r2SCAN+rVV10 gives W₂Fe₂GaSb (space group I4̄2d, tetragonal) a mean atomic volume of 15.5 Å3/atom.
DFT-r2SCAN predicts that W4CoSi (space group P4/mcc) has a compression modulus of 312 GPa.
DFT-r2SCAN predicts that a (221) slab of La₂GdHfO₅N (space group Cmc2₁, orthorhombic) (remark: may be polar) has a γ_surf of 1.20 J m⁻².
DFT-r2SCAN predicts that a (001) slab of Ti₂AlSi₃ (space group Amm2, orthorhombic) has a γ_surf of 1.64 J m⁻².
DFT-r2SCAN gives a (0001) slab of Sc₂Hf₃Co₃Cu₂Sn₂Sb₃ (space group R3m, rhombohedral) (spin-restricted) (remark: may be polar) a γ_surf of 1.56 J m⁻².
DFT-PBEsol gives Ta₆RhTe (space group Cmcm, orthorhombic) a formation energy of -0.11 eV/atom.
DFT-r2SCAN gives the (0001) surface of Ba6Cd2As2S5 (space group R-3m) a γ_surf of 0.52 J m⁻².
DFT-r2SCAN gives CoAlGeO₅ (space group P1̄, triclinic) a D_calc of 5.15 g/cm^3, a formation energy ΔEcp relative to the most competing phases of 33 meV atom⁻¹ and an atomisation energy per atom of 5.40 eV/atom.
DFT-PBEsol predicts that CaCeAlGeO₆ (space group R3, rhombohedral) has a Hubbard-I promotion energy of an f electron into empty conduction states of 4.2 eV.
DFT-r2SCAN gives neutral v_Zr in BaSrZrNbO₆ (space group R3̄, rhombohedral) a ΔM_tot per vacancy of 0.00 μ_B.
DFT-r2SCAN predicts that MnCoNiSi (space group F-43m) has a mean atomic volume of 11.4 Å3/atom.
r2SCAN+U predicts that a neutral O vacancy in K2Ni2Si2O7 (space group P-31m) (O-rich) has a ΔEf of 6.09 eV.
DFT-r2SCAN predicts that a (102) slab of HfNi (space group Pnma, orthorhombic) (spin-restricted) has an electron work function of 4.04 eV.
DFT-r2SCAN predicts that Pt₇Cu₂ (space group P3̄1m, trigonal) has a mean atomic volume of 14.6 Å3/atom.
DFT-r2SCAN predicts that lambda-Ta₂O₅ (space group Pbam, orthorhombic) has a magnetic moment of 0.00 μ_B/atom.
DFT-r2SCAN predicts that La₂SnO (space group Pnma, orthorhombic) has a shear modulus μ of 22 GPa and a Young's modulus E of 57 GPa.
DFT-r2SCAN gives CsKGa₂O(BO₃)₂ (space group P3̄1c, trigonal) a magnetic moment of 0.00 μ_B/atom.
DFT-r2SCAN gives Li₁₁Ti₅O₁₆ (space group P1̄, triclinic) a compression modulus of 117 GPa.
the study of a defect (r2SCAN+rVV10, against HSE06's band edges, with one trapped carrier's self-interaction removed) predicts that P_S in Be₄SeS₃ (space group P4̄3m, cubic) has a ΔHf of the defect at EF = E_VBM + Eg/2 in its most favorable growth limit of 0.94 eV.
DFT-r2SCAN predicts that FePd₂ (space group I4/mmm, tetragonal) has a formation energy of -0.16 eV/atom.
r2SCAN+U predicts that Mg3Ni(O2)4 (space group R-3) has a maximum magnetic moment on an individual atom of 1.67 μ_B, a net magnetization of 0.00 T and an energy gain of the FM state over the most stable alternative spin configuration of -11 meV per magnetic atom.
DFT-r2SCAN predicts that BaRuIn₃ (space group Pm3̄m, cubic) has a maximum magnetic moment on an individual atom of 0.26 μ_B, a net magnetization of 0.04 T, a modulus of the electron spin polarization P(EF) of 20 % and an energy gain of the FM state over the most stable alternative spin configuration of 6 meV per magnetic atom.
DFT (LDA) gives a (112̄0) slab of Sc₂ZrWRu₄ (space group R3̄m, rhombohedral) an electron work function of 4.44 eV.
DFT-r2SCAN predicts that Pb2Al6SnSi6O24 (space group P-3) has a magnetic moment of 0.00 μ_B/atom.